compound	symmetry	system	method	remark	result
Ba-Ag-In compound BaAgIn₆	P4/mmm, no. 123	-	PBEsol	-	density of states within about 0.2 eV of the Fermi level 0.284 states/eV per atom; shear modulus (Hill average) 20.70 GPa; Young's modulus (Hill average) 54.08 GPa; elastic constant C11 68.58 GPa; elastic constant C12 30.66 GPa; elastic constant C13 35.45 GPa
Ti-Ga compound Ti₃Ga	I4/mmm, no. 139	-	WC	-	density of states within about 0.2 eV of the Fermi level 0.959 states/eV per atom; mean Fermi velocity 2.483 10⁵ m/s
hafnium titanium niobium nitride Hf₂Ti₂NbN₅	R3̄m, no. 166	biaxial ε∥ = -1.2%, (0001) plane	r²SCAN+SOC	-	density of states within about 0.2 eV of the Fermi level 0.341 states/eV per atom
Ti2HfS4Se2	Cm	at 8 GPa	rev-vdW-DF2	-	density of states within about 0.2 eV of the Fermi level 0.227 states/eV per atom
MgScIr4	F-43m	-	r²SCAN+SOC	-	density of states within about 0.2 eV of the Fermi level 0.876 states/eV per atom
RhAu3Cu4	I4/mmm	-	LDA	-	density of states within about 0.2 eV of the Fermi level 0.353 states/eV per atom
Mo-Ag-Co compound Mo₂Ag₃Co₃	Amm2, no. 38	uniaxially strained by +3% along [010]	PBEsol	-	density of states within about 0.2 eV of the Fermi level 1.104 states/eV per atom; spin polarisation near the Fermi level -0.45 %; largest spin moment on one atom 0.664 μB; energy relative to the unstrained cell 5.662 meV/atom; uniaxial stress, positive in tension 3.650 GPa
W-Co-Ag compound W₂Co₃Ag₃	Amm2, no. 38	-	PBEsol	-	density of states within about 0.2 eV of the Fermi level 1.019 states/eV per atom
Eu-Mg-In compound Eu₄MgIn₃	R3̄m, no. 166	-	HSE06	-	density of states within about 0.2 eV of the Fermi level 0.534 states/eV per atom; spin polarisation near the Fermi level -9.47 %; largest spin moment on one atom 7.017 μB
V-Pd compound V₂Pd₃	I4/mmm, no. 139	uniaxially strained by -1.5% along [110]	PBEsol	-	density of states within about 0.2 eV of the Fermi level 0.987 states/eV per atom; energy relative to the unstrained cell 1.377 meV/atom; uniaxial stress, positive in tension -1.934 GPa
scandium tin telluride Sc₄SnTe₃	Pm3̄m, no. 221	-	PBEsol	-	density of states within about 0.2 eV of the Fermi level 0.483 states/eV per atom; shear modulus (Hill average) 36.09 GPa; Young's modulus (Hill average) 92.50 GPa; elastic constant C11 172.7 GPa; elastic constant C12 19.46 GPa; elastic constant C44 20.63 GPa
Ta-W-Mo compound Ta₄W₂Mo₃	P3̄m1, no. 164	-	WC	-	density of states within about 0.2 eV of the Fermi level 0.601 states/eV per atom
Pd4Ag2ZnGa	P4/mmm	on the lattice of Pd4Ag2ZnHg	HSE06	-	density of states within about 0.2 eV of the Fermi level 0.270 states/eV per atom
Sr₃PtAl₂InPb₂	Amm2, no. 38	-	PBEsol	-	density of states within about 0.2 eV of the Fermi level 0.391 states/eV per atom
Ag-Sn compound Ag₅Sn₂	P1̄, no. 2	-	vdW-DF-cx	-	density of states within about 0.2 eV of the Fermi level 0.317 states/eV per atom
Nb4Ru5Ag	C2/m	-	r2SCAN	-	density of states within about 0.2 eV of the Fermi level 0.553 states/eV per atom
cobalt tantalum silicide Co₂TaSi₂	I4/mmm, no. 139	biaxial ε∥ = +1.2%, (100) plane	PBEsol	-	density of states within about 0.2 eV of the Fermi level 0.475 states/eV per atom; energy relative to the unstrained cell 4.073 meV/atom; mean in-plane stress, positive in tension 4.418 GPa
B2 PuS	-	-	PBEsol	-	density of states within about 0.2 eV of the Fermi level 1.929 states/eV per atom; mean Fermi velocity 1.098 10⁵ m/s; spin polarisation near the Fermi level 88.68 %; largest spin moment on one atom 5.542 μB
Mg-Hf-Ni compound MgHfNi₄	F4̄3m, no. 216	-	r2SCAN	-	density of states within about 0.2 eV of the Fermi level 0.669 states/eV per atom; shear modulus (Hill average) 79.44 GPa; Young's modulus (Hill average) 206.6 GPa; elastic constant C11 252.2 GPa; elastic constant C12 132.1 GPa; elastic constant C44 95.79 GPa
Mn-Cu-Zn compound MnCuZn₆	Fm3̄m, no. 225	-	WC	not the ground state	density of states within about 0.2 eV of the Fermi level 0.426 states/eV per atom; spin polarisation near the Fermi level -5.37 %; largest spin moment on one atom 2.478 μB
sodium gallium telluride Na₃GaTe₄	I4̄2m, no. 121	-	r2SCAN	-	density of states within about 0.2 eV of the Fermi level 1.082 states/eV per atom
calcium silver silicide CaAg₆Si₂	P4/mmm, no. 123	-	PBEsol	-	density of states within about 0.2 eV of the Fermi level 0.283 states/eV per atom; elastic constant C11 146.5 GPa; elastic constant C13 91.87 GPa; elastic constant C44 53.05 GPa
palladium zinc oxide PdZnO₂	R3̄m, no. 166	shear strain of +3.6% between the [11̄00] and [0001] directions	r2SCAN	-	density of states within about 0.2 eV of the Fermi level 0.664 states/eV per atom; mean Fermi velocity 3.789 10⁵ m/s; energy relative to the unstrained cell 2.083 meV/atom; shear stress 1.595 GPa
TiVN2	C2/m	-0.75% uniaxial strain along [001]	r2SCAN	-	density of states within about 0.2 eV of the Fermi level 0.326 states/eV per atom; energy relative to the unstrained cell 0.761 meV/atom; uniaxial stress, positive in tension -3.162 GPa
Hf4Ti2SiGe3	Amm2	+1.2% uniaxial strain along [100]	PBEsol	-	density of states within about 0.2 eV of the Fermi level 0.877 states/eV per atom; energy relative to the unstrained cell 1.433 meV/atom; uniaxial stress, positive in tension 2.078 GPa
HfZr3Sb2P2	P3m1	-	r²SCAN+SOC	-	density of states within about 0.2 eV of the Fermi level 0.235 states/eV per atom
fcc Ir	Fm-3m	+3% shear strain between [110] and [001]	PBEsol+SOC	-	density of states within about 0.2 eV of the Fermi level 0.931 states/eV per atom; mean Fermi velocity 7.303 10⁵ m/s; energy relative to the unstrained cell 11.47 meV/atom; shear stress 8.611 GPa
ordered TiSi₀.₅Ge₀.₅	Pmmm, no. 47	-	LDA	-	density of states within about 0.2 eV of the Fermi level 0.573 states/eV per atom; mean Fermi velocity 3.832 10⁵ m/s
tungsten tantalum boride W₃TaB₄	Amm2, no. 38	biaxial ε∥ = +2%, (100) plane	r2SCAN	-	density of states within about 0.2 eV of the Fermi level 0.322 states/eV per atom; energy relative to the unstrained cell 15.84 meV/atom; mean in-plane stress, positive in tension 11.81 GPa
Ba2In7Sn	P-4m2	-0.5% uniaxial strain along [110]	PBEsol	doubtful	density of states within about 0.2 eV of the Fermi level 0.288 states/eV per atom
Sr₂Fe₂CP₂	C2/m, no. 12	-	MS-B86bl	-	density of states within about 0.2 eV of the Fermi level 0.527 states/eV per atom
strontium cobalt gallium oxide SrCoGaO₆	P312, no. 149	-	PBEsol	doubtful: the run may have ended in a false, metastable or unconverged electronic or spin state	density of states within about 0.2 eV of the Fermi level 1.334 states/eV per atom; spin polarisation near the Fermi level -21.61 %; largest spin moment on one atom 0.419 μB